At the r²SCAN+U level, a (401) slab of Cu2FeNa3O6 (space group C2/m) shows an E_surf of 1.12 J m-2.
According to r²SCAN+rVV10, a (100) slab of MgSb4Sn2Zn (space group I-4) has an E_surf of 0.70 J m-2.
According to r²SCAN, a (11-20) slab of BFe6Ge2 (space group P-62m) has an E_surf of 1.82 J m-2.
According to r²SCAN+rVV10, a (22-3) slab of AsBePSi (space group Cc) has an E_surf of 1.30 J m-2.
At the r²SCAN+rVV10 level, a (120) slab of CFe2 (space group Pnnm) shows an E_surf of 2.46 J m-2.
According to r²SCAN, a (100) slab of As3Cd2PSn2 (space group C2) (remark: may be polar) has an E_surf of 0.78 J m-2.
According to r²SCAN, the (110) surface of MgAl2GeN4 (space group I-42m) has an E_surf of 2.22 J m-2.
According to r²SCAN, a (100) slab of BaCu2Sb2 (space group P4/nmm) has an E_surf of 0.63 J m-2.